Simulation summary

[DFT-LDA] Cs2ZnCdAs2 (P-4m2) (remark: doubtful: it includes the strain energy of another functional's geometry): mixing enthalpy with respect to P4/nmm CsCdAs and P4/nmm CsZnAs = 22.25 meV atom⁻¹